First-principles data

According to r2SCAN+rVV10, CdTeMoO6 in #113 has a heat of formation of -1.73 eV/atom.

According to PBE+D3(BJ), PtSeTe in #164 has a calculated E_gap of 0.00 eV.

According to PET-OMat-S (machine-learned potential), the scandium vanadium silicide ScVSi4 in #22 has a lowest zone-center optical phonon frequency (negative if imaginary) of 151.8 1/cm.

At the PBEsol level, the (11-20) surface of MgZn3O4 in R3m (4.8 Å film) shows an E_surf of 1.17 J m⁻².